Simulation summary

crystal  system  method  remark  Ga-F distance in the product between the atoms that were meant to bond [Å]
GaN(0001) with 75% of the surface Ga atoms terminated by NH₂ and 25% by NH₃  etch step *Ga + *NH2 + HF(g) + H2O(g) → *Ga-F + H2O(g) + NH3(g) (HF turning NH2 into NH3, with H2O as the proton's relay), 1.05 nm² cell  r2SCAN+rVV10  the polar slab has an unscreened field  3.63